Compound, Symmetry, Case, Functional, Remark, Result
"silver(II,III) oxide(010) surface", P2_1/c, 9.2 Å film, vdW-DF-C09, -, surface energy 1.2 J/m²
AgVF6(100) surface, C2/m, 7.8 Å film, MS1, -, ionization potential 7.6 eV
BaAgCuSb2(100) surface, P4/nmm, 9.4 Å film, HISS, -, computed band gap 0.0 eV
GdCo9Si2, I41/amd, "Fe substituting for Co (12-fold site), 1 in 18", GAM, -, density of states within about 0.4 eV of the Fermi level 1.111 states/eV per atom; spin polarisation near the Fermi level -58.63 %; net spin moment of the cell 38.23 μB; largest spin moment on one atom 6.620 μB
ScHfPtPd, F-43m, "neutral hafnium vacancy (V_Hf), 32-atom cell, from the pure elements", r2SCAN-L, doubtful: it includes the strain energy of another functional's geometry, defect formation energy 0.5 eV
MgW2O6, Pmn2_1, "substitutional lithium on the magnesium site (Li_Mg), 1 in 4", hybrid DFT (HSE06), -, density of states within about 0.4 eV of the Fermi level 0.244 states/eV per atom
PtNi2Ge4(10-11) surface, R-3m, 9.8 Å film, DFT (LDA), -, work function 4.9 eV
In2AlNAs2(11-20) surface, P3m1, 5.9 Å film, HSEsol, -, computed band gap 1.1 eV
In3N2P, P3m1, "Pb substituting for In (site 3 of 6), 1 in 18", DFT (r2SCAN), -, lattice constant a 3.751 Å; lattice constant c 18.50 Å; mean distance from the doped site to its nearest neighbour 2.252 Å; change in volume per atom 1.188 %
V2MoSi, Ama2, "neutral silicon vacancy (Vac_Si), 32-atom cell, from the pure elements", DFT (PBEsol), -, defect formation energy 5.5 eV
Sr2Pd, -, "(001) thin film, about 10 Å thick", PBEsol+SOC, -, density of states within about 0.2 eV of the Fermi level 0.613 states/eV per atom
Lu2AlNbO7, Cm, "neutral Lu vacancy, 33-atom cell", hybrid DFT (HSE06), -, computed widest gap near the Fermi level 3.056 eV; computed gap between filled and empty levels 2.146 eV; largest spin moment on one atom 0.776 μB
Pt2AuSn6(10-10) surface, P-31m, 5.8 Å film, DFT (LDA), -, computed band gap 0.0 eV
silver trifluoride, Im-3, -, DFT (PBEsol), -, density of states within about 0.4 eV of the Fermi level 0.284 states/eV per atom
Ta2RuCo3Ni2, Cmmm, -, PBEsol+SOC, -, net moment 0.3 μB per atom
SrHN, I4mm, "(110) surface, 10.6 Å film", hybrid DFT (HSE06), -, computed smallest direct gap 1.877 eV